First-principles data

cesium lanthanum telluride (CsLaTe2) [P63/mmc]; DFT-HSE06; computed band-gap energy: 2.25 eV
strontium ruthenium aluminum selenide (Sr2RuAlSe6) [Fm-3m]; MS2; computed band-gap energy: 0.00 eV
cesium magnesium iridium chloride (CsMgIrCl6) [P312]; HLE17; computed min. direct gap: 2.646 eV
magnesium lead tin selenide (MgPb3Sn2Se6) [P3m1]; vdW-DF2 (remark: without LO-TO splitting); ω_max(Γ): 207 cm^-1
Ga2AlAs3 [Cmc21], -1.5% uniaxial strain along [100], other dimensions held; DFT-PBEsol; energy difference ΔE with respect to the unstrained lattice: 2.197 meV/atom; σ (uniaxial, tension positive): -2.029 GPa
S2 Se4 Ti1 W2 [P3m1], -3.6% axial strain in the [11-20] direction; HSE06+D3(BJ); N(E) within ~0.2 eV of EF: 0.089 states/eV per atom
Hf3 O18 Si3 Y4 [Cm]; DFT-PBEsol; direction-averaged hole mass mh (harmonic mean): 1.593 m₀
InAlN2 [P3m1]; evGW0@r²SCAN; computed min. direct gap: 2.338 eV [measured: Al0.5In0.5N (alloy, wurtzite, P63mc): optical gap = 2.56 eV (film, sputtered on sapphire, degenerate n-type 10^20-10^21 cm-3, Burstein-Moss shifted)]
yttrium carbide (Y3C) [R-3m], P = 1 GPa; DFT-r2SCAN; mean atomic volume: 25.3 Å³ per atom
S1 Te2 Zn3 [P3m1]; DFT (LDA); mean atomic volume: 24.9 Å³ per atom
Hf1 S1 Se5 Sn2 [P3m1], +1.5% uniaxial deformation along [1-100], cell otherwise fixed; rev-vdW-DF2; electron effective mass: 0.41 m₀
Sc4RhNi2Zn [R-3m]; WC; N(E) within ~0.2 eV of EF: 0.650 states/eV per atom